DFT results

| compound | symmetry | system | functional | defect formation enthalpy ΔH$_f$ [eV] |
|---|---|---|---|---|
| monoclinic YBi$_{15}$O$_{24}$ | Pm, no. 6 | neutral oxygen vacancy ($\mathrm{V_{O}}$), O-rich | r2SCAN | 2.92 |